DFT results

GFN1-xTB (tight binding) predicts that Ga4AsP2Bi [P-42m] has a modulus of rigidity (Hill average) of 23.93 GPa, a polycrystalline Young's modulus (Hill) of 62.57 GPa, a Γ-point frequency of the computational cell's topmost phonon branch of 254.3 cm^-1, an energy of mixing ΔE<sub>mix</sub> (reference states: Ga<sub>4</sub>As<sub>3</sub>Bi and Ga<sub>4</sub>P<sub>3</sub>Bi, both in space group P-43m) of -7.414 meV atom⁻¹, a Poisson's ratio (Voigt–Reuss–Hill average) of 0.307 and a polycrystalline longitudinal sound velocity of 4.173 km s⁻¹.
r2SCAN meta-GGA gives Ca4Zn4AsP3H4 [Cm] a ρ of 3.635 g/cm^3, a mean nearest-neighbour (NN) spacing of 2.050 angstrom, a unit cell dimension a of 20.49 angstrom, a b of 4.032 angstrom, a lattice constant c of 6.982 angstrom and an angle between the a and c axes of the conventional cell of 109.9 °.
WC predicts that AlB2-type titanium diboride has a DOS within ~0.4 eV of E<sub>F</sub> of 0.138 states/eV per atom.
rVV10 gives the S<sub>Te</sub> defect (3-fold site) in GeBi<sub>2</sub>Te<sub>4</sub> [R-3m] (site fraction 1/16) a substitution energy of -0.2 eV.
HSE06 hybrid DFT predicts that Pt substituting for Al in MgAl2O4 [I41/amd] (1 in 8) has a theoretical gap between the highest occupied and lowest unoccupied levels of 2.154 eV, a net spin magnetization integrated over the cell of 1 μB and a largest local magnetic moment (spin contribution) of 0.612 μB.
HSE06 hybrid DFT predicts that a (110)-oriented CoRuZrSc surface [F-43m] (11.2 Å thick film) (remark: doubtful: it includes the strain energy of another functional's geometry) has a surface energy γ of 2.3 J/m^2.
GGA-PBEsol gives CuAl6 [I4/mmm] a volume per atom of 15 Å3/atom.
r2SCAN meta-GGA gives C11b Cr2Al [I4/mmm] a DOS within ~0.4 eV of E<sub>F</sub> of 0.718 states/eV per atom.
r2SCAN meta-GGA gives MoW<sub>6</sub> [I4/mmm] a volume per atom of 16 Å3/atom.
DFT-LDA gives the Va<sub>Se</sub><sup>0</sup> defect (site 1 of 4) in MoWSe<sub>4</sub> [R3m] (24-site supercell, all Δμ = 0 relative to the elemental phases) (remark: doubtful: it includes the strain energy of another functional's geometry) a ΔE<sub>f</sub> of 3.4 eV.
HSE06 hybrid DFT predicts that a (100) film of Pt2ZnGa2 (about 14 Å thick (on the ordered crystal's own axes), with In for the outermost Ga) has a DOS within ~0.2 eV of E<sub>F</sub> of 0.290 states/eV per atom.
optB88-vdW gives a (100)-oriented AlGa<sub>2</sub>Ta surface [I4/mmm] (11.4 Å thick film) a DOS within ~0.2 eV of E<sub>F</sub> of 0.409 states/eV per atom.
r2SCAN meta-GGA predicts that Cu<sub>2</sub>B<sub>2</sub>S<sub>2</sub>TeSe [C2] has a transverse wave speed c<sub>T</sub> in a polycrystalline solid of 3.153 km s⁻¹ and a Debye temperature Θ<sub>D</sub> from the average sound velocity of 410.5 K.
GGA-PBEsol gives the Va<sub>Sb</sub><sup>0</sup> defect (site 1 of 5) in Ga<sub>6</sub>PSb<sub>5</sub> [P3m1] (36-atom supercell) a theoretical gap between the highest occupied and lowest unoccupied levels of 0.000 eV.
MGGAC gives a (10-10)-oriented Zn<sub>3</sub>ZrY<sub>2</sub> surface [P-3m1] (12.6 Å thick film) a DOS within ~0.2 eV of E<sub>F</sub> of 0.871 states/eV per atom.
r2SCAN meta-GGA gives the Ni<sub>Mn</sub> defect in Fe<sub>2</sub>MnTi<sub>3</sub> [P4/mmm] (site fraction 1/4) a DOS within ~0.4 eV of E<sub>F</sub> of 0.408 states/eV per atom, a spin polarization near the Fermi level of 0.91 %, a net spin magnetization integrated over the cell of 0.110 μB and a largest local magnetic moment (spin contribution) of 0.089 μB.